Computed values

Q: What does hybrid DFT (HSE06) give for Mn3Sb2O4I4 [Cmce]?
A: The magnitude of the largest Mn magnetic moment within atomic spheres is 4.06 μ_B.

Task: estimate the hybrid DFT (HSE06) result for the silver zirconium fluoride Ag3Zr2F14 [P-1].
Answer: magnitude of the largest Ag magnetic moment within atomic spheres 0.66 μ_B

Q: What does hybrid DFT (HSE06) give for Sr2FeO3Br [P4/nmm]?
A: The magnitude of the largest Fe magnetic moment within atomic spheres is 3.81 μ_B and the magnitude of the largest O magnetic moment within atomic spheres is 0.20 μ_B.

Task: estimate the hybrid DFT (HSE06) result for Mn2I5Cl [Pm].
Answer: magnitude of the largest Mn magnetic moment within atomic spheres 4.35 μ_B and magnitude of the largest I magnetic moment within atomic spheres 0.27 μ_B

Task: estimate the hybrid DFT (HSE06) result for the manganese vanadium chloride MnVCl6 [P1].
Answer: magnitude of the largest Mn magnetic moment within atomic spheres 3.80 μ_B and magnitude of the largest V magnetic moment within atomic spheres 1.71 μ_B

Task: estimate the hybrid DFT (HSE06) result for the potassium scandium ruthenium oxide K4Sc3RuO8 [R-3m].
Answer: magnitude of the largest Ru magnetic moment within atomic spheres 0.68 μ_B

Task: estimate the hybrid DFT (HSE06) result for the barium yttrium cobalt oxide BaYCo4O7 [Cmc2_1].
Answer: magnitude of the largest Co magnetic moment within atomic spheres 2.86 μ_B and magnitude of the largest O magnetic moment within atomic spheres 0.14 μ_B
Experiment gives BaYCo4O7 (orthorhombic Pbn2_1, Pna21) an ordered moment of 2.19 μB (for Co, 2 K, Co in kagome layers, neutron diffraction).

Task: estimate the hybrid DFT (HSE06) result for the calcium copper oxide CaCuO2 [P2_1/c].
Answer: magnitude of the largest Cu magnetic moment within atomic spheres 0.68 μ_B and magnitude of the largest O magnetic moment within atomic spheres 0.15 μ_B
In the lab, CaCuO2 (P4/mmm) shows an ordered moment of 0.51 μB (for Cu).

Task: estimate the hybrid DFT (HSE06) result for C16H32CuN14O6 [P-1].
Answer: magnitude of the largest Cu magnetic moment within atomic spheres 0.70 μ_B

Task: estimate the hybrid DFT (HSE06) result for the lithium nickel titanium oxide Li3Ni2TiO6 [C2/m].
Answer: magnitude of the largest Ni magnetic moment within atomic spheres 1.45 μ_B and magnitude of the largest O magnetic moment within atomic spheres 0.18 μ_B

Q: What does hybrid DFT (HSE06) give for the copper nickel zirconium oxide Cu3Ni4ZrO12 [Im-3]?
A: The magnitude of the largest Ni magnetic moment within atomic spheres is 1.21 μ_B and the magnitude of the largest Cu magnetic moment within atomic spheres is 0.24 μ_B.

Q: What does hybrid DFT (HSE06) give for the rubidium silver cobalt bromide RbAgCoBr5 [C2/c]?
A: The magnitude of the largest Co magnetic moment within atomic spheres is 2.61 μ_B, the magnitude of the largest Ag magnetic moment within atomic spheres is 0.26 μ_B and the magnitude of the largest Br magnetic moment within atomic spheres is 0.11 μ_B.

Task: estimate the hybrid DFT (HSE06) result for pyrite-type RhO2.
Answer: magnitude of the largest Rh magnetic moment within atomic spheres 0.38 μ_B and magnitude of the largest O magnetic moment within atomic spheres 0.27 μ_B

Q: What does hybrid DFT (HSE06) give for the actinium cobalt iridium oxide AcCoIrO6 [P312]?
A: The magnitude of the largest Ir magnetic moment within atomic spheres is 1.18 μ_B and the magnitude of the largest O magnetic moment within atomic spheres is 0.19 μ_B.

Task: estimate the hybrid DFT (HSE06) result for C6H16Cl2CuN8O2S2 [P21/c].
Answer: magnitude of the largest Cu magnetic moment within atomic spheres 0.65 μ_B

Q: What does hybrid DFT (HSE06) give for the cobalt manganese titanium oxide Co3Mn3Ti2O16 [Cm]?
A: The magnitude of the largest Mn magnetic moment within atomic spheres is 2.63 μ_B, the magnitude of the largest Co magnetic moment within atomic spheres is 1.00 μ_B and the magnitude of the largest O magnetic moment within atomic spheres is 0.12 μ_B.